Compound  Space group  System  Functional  Remark  Result
15R-zinc sulfide  -  Zn-site Sb (site 2 of 5), Sb doping level: 20%  DFT-r2SCAN  -  a-axis length 3.771 Å; lattice constant c 51.39 Å; mean dopant-site bond length (CN = 4) 2.795 Å; ΔV/V (per-atom volumes) 7.718 %
LaYRu4  F-43m  Co substituting for Ru, 1 in 16  N12  doubtful: it includes the strain energy of another functional's geometry  ΔE_sub -0.1 eV
rhombohedral RuFeBa3O8  R3m, #160  -  WC  doubtful: the average over energy may be far from the value at the Fermi level itself, and can even change the other way  DOS within ~0.4 eV of EF 0.465 states/eV per atom
Sc2Mn2Fe3CoC2  Fmmm  -  DFT-PBEsol  -  DOS within ~0.4 eV of EF 0.992 states/eV per atom; electron spin polarization in an energy window around EF -27.19 %; max. atomic spin moment ms 1.408 μ_B; spin-orbit-induced magnetic anisotropy energy (positive for an easy axis) -0.100 meV atom⁻¹; MCA energy density (+ easy axis, − easy plane) -1.457 MJ/m³; orbital magnetic moment of the most magnetic element 0.036 μ_B
tetragonal CoWZrSi2(100) surface  I-4m2, #119  7.5 Å thick film  rVV10  doubtful  work function φ 4.8 eV
orthorhombic GaPd2Y(001) surface  Pnma, #62  8.3 Å thick film  DFT-PBEsol  -  DOS within ~0.2 eV of EF 0.510 states/eV per atom
triclinic Zn2Si2Bi3Sb  P1, #1  -  PET-OMat-S+D3(BJ) (machine-learned potential)  -  volume 30 Å³ per atom
MnRuCoSi  F-43m  neutral Co-on-Ru antisite, 32-atom cell  mBEEF  -  DOS within ~0.4 eV of EF 0.500 states/eV per atom; electron spin polarization in an energy window around EF 80.63 %; total magnetic moment per cell 33.14 μ_B; max. atomic spin moment ms 3.277 μ_B
orthorhombic CsAlCl4 (cesium tetrachloroaluminate)  Pnma, #62  (100) face, 5.8 Å thick film  DFT-PBEsol  -  specific surface energy 0.1 J m⁻²
monoclinic Zr7HfS4  Cm, #8  -  DFT-PBEsol  -  ΔH_mix relative to Hf2S (P63/mmc) and Zr2S (P63/mmc) -0.030 meV atom⁻¹
hexagonal InPdTi  P6_3/mmc, #194  -  DFT-r2SCAN  -  volume 17 Å³ per atom
tetragonal MnSe (manganese selenide)  P4/nmm, #129  Se-site Bi, substituted fraction x = 1/16  DFT-HSE06  doubtful  total magnetic moment per cell 0.000 μ_B; max. atomic spin moment ms 4.349 μ_B